{"formula": "beta-gallium oxide", "sg": "C2/m", "case": "Tc substituting for Ga, charge +3, spin 1/2, on the Ga site with 4 O at a mean 1.84 Å, about Cs symmetry, nucleus: Ga with 6 O at 1.91 to 2.20 Å, 3.49 Å from the atom with the most spin, mean of 2 alike", "xc": "PBEsol on HSE06 geometries", "⁶⁹Ga quadrupolar coupling constant CQ [MHz]": 20.9, "spin density integrated over the atom's Voronoi cell [electrons]": 0.001}
{"formula": "gallium nitride", "case": "Al_Ga–Fe_Ga complex, charge 0, spin 5/2, about C1 symmetry, nucleus: Ga with 4 N at 1.94 to 1.95 Å, 3.18 Å from the atom with the most spin, the lower in isotropic coupling's size of 2 such", "xc": "DFT-HSE06", "⁶⁹Ga quadrupolar coupling constant CQ [MHz]": 3.43, "EFG asymmetry parameter η": 0.11, "spin density integrated over the atom's Voronoi cell [electrons]": 0.008, "spin-up minus spin-down s occupation in the atom's PAW sphere [electrons]": 0.002, "atomic p spin population ρp (PAW sphere) [electrons]": 0.004, "Nd↑ − Nd↓ in the atom's PAW sphere [electrons]": 0.003}